MnO6SbV (Pbcn), at 300 K; r2SCAN+U; median free path (heat carriers) 38 nm; median speed (heat carriers) 3.2 km/s; median lifetime (heat carriers) 11 ps
BLiO5U (P2_1/c), at 600 K; r2SCAN; median free path (heat carriers) 14 nm; median speed (heat carriers) 2.3 km/s; median lifetime (heat carriers) 4.8 ps
Zn2PdO4 (Imma), at 600 K; r2SCAN; median free path (heat carriers) 46 nm; median speed (heat carriers) 3.0 km/s; median lifetime (heat carriers) 14 ps
O9Si3SrTi (P-6c2), at 300 K; r2SCAN; median free path (heat carriers) 6.3 nm; median speed (heat carriers) 3.0 km/s; median lifetime (heat carriers) 2.9 ps
B2GeO6Sr (R-3), at 600 K; r2SCAN; median free path (heat carriers) 19 nm; median speed (heat carriers) 3.7 km/s; median lifetime (heat carriers) 4.9 ps
ferrobustamite (Ca5FeO18Si6), at 600 K; r2SCAN+U; median free path (heat carriers) 11 nm; median speed (heat carriers) 3.8 km/s; median lifetime (heat carriers) 2.5 ps
CaMg2ZnF8 (Cmmm), at 300 K; r2SCAN; median free path (heat carriers) 12 nm; median speed (heat carriers) 3.1 km/s; median lifetime (heat carriers) 3.5 ps
CaN4P2 (Cc), at 300 K; r2SCAN; median free path (heat carriers) 27 nm; median speed (heat carriers) 4.1 km/s; median lifetime (heat carriers) 6.6 ps